DFT results

* ZnMgSi2S6 (P1, #1), superlattice with 1/1 periodicity: DFT (PBEsol) elastic Debye temperature 312.0 K
* Pt: AM05 calculated band gap 0.00 eV; vs experiment: band gap 0 eV (a metal, no gap)